Computed values

According to transition-state theory on r2SCAN+rVV10, the reaction N-H* + Ru(tmm)(CO)3 → N-Ru(CO)3(tmm·H)* (Ru(tmm)(CO)3 = tricarbonyl(trimethylenemethane)ruthenium) at a full inhibitor layer of 1,2,4-triazole (bound by triazole + NH2* → C2H2N3* + NH3; 3.4 per nm²), less one molecule per cell, on amorphous Si3N4 with 4.3 NH2 and 4.3 NH per nm² (1.16 nm² cell, gas at 10 Pa) (remark: not checked against measurements; its edge-sharing tetrahedra may be unusually reactive; one patch of a glass that a learned potential made; the slab has a lower form; with estimated vibrations) has a log10 A (s⁻¹), reaction from the adsorbed state, 250 °C of 13.2 and a log10 of the first-order rate constant for reaction of the adsorbed species, in s⁻¹, at 250 °C of -4.4. At the transition-state theory on r2SCAN+rVV10 level, the reaction [C2H3O2]* + HfCp(NMe2)3 → NMe2* + [C2H3O2]Hf(C5H5)(NMe2)2* (HfCp(NMe2)3 = (cyclopentadienyl)tris(dimethylamido)hafnium) at a full inhibitor layer of acetic acid (bound by AcOH → C2H3O2* + ½ H2; 7.6 per nm²) on Ru(0001) (clean surface) (1.57 nm² supercell, gas pressure 10 Pa) (remark: not checked against measurements; from a constrained structure, not a true saddle; with estimated vibrations) shows a log10 A (s⁻¹), reaction from the adsorbed state, 250 °C of 8.4 and a log10 of the first-order rate constant for reaction of the adsorbed species, in s⁻¹, at 250 °C of -42.6. According to transition-state theory on r2SCAN+rVV10, the reaction MoO2(acac)2 → MoO2(acac)* + acac* (MoO2(acac)2 = bis(acetylacetonato)dioxomolybdenum) on W(110) (clean surface) (1.48 nm² supercell, gas pressure 10 Pa) (remark: this method missed its lab check on sticking probabilities; a higher saddle may lie on the way; other bonds change too; the adsorbed molecule has a nearly broken bond; with estimated vibrations) has a log10 A (s⁻¹), reaction from the adsorbed state, 250 °C of 12.0 and a log10 of the first-order rate constant for reaction of the adsorbed species, in s⁻¹, at 250 °C of 4.9. At the transition-state theory on r2SCAN+rVV10 level, the reaction [C2H3O2]* + Ta(NMe2)5 → NMe2* + [C2H3O2]Ta(NMe2)4 (Ta(NMe2)5 = pentakis(dimethylamido)tantalum) at a full inhibitor layer of acetic acid (bound by AcOH + OH* → C2H3O2* + H2O; 0.7 per nm²) on methylated a-SiO₂ representing SiOCH, with surface densities of 2.8 nm⁻² for Si-CH₃ and 1.4 nm⁻² for OH (1.45 nm² supercell, gas pressure 10 Pa) (remark: not checked against measurements; one patch of a glass that a learned potential made; the slab may have a lower form; with estimated vibrations) shows a log10 A (s⁻¹), reaction from the adsorbed state, 250 °C of 13.9 and a log10 of the first-order rate constant for reaction of the adsorbed species, in s⁻¹, at 250 °C of -5.8.